With PBEsol, we obtain for the wurtzite aluminum antimonide (101̄0) surface [P6₃mc, hexagonal] (11.3 Å thick layer) an electron affinity of 3.91 eV. Experiment gives AlSb (F-43m) an electron affinity of 3.64 eV.